Q: What does an optimally tuned hybrid (PBE-based, with a spin-orbit correction) give for SnZnSrSe4 [Ama2]?
A: The theoretical excess of the least direct gap over the band gap, by the optimally tuned hybrid is 0.25 eV.